Calculated properties

Compound  Symmetry  Functional  Result
Ti5Mn4  I4/mmm  PBEsol  shear modulus μ 48 GPa; Young's modulus E 131 GPa
AuTaSe  P2/m  r²SCAN+rVV10  volume per atom 19.3 Å³/atom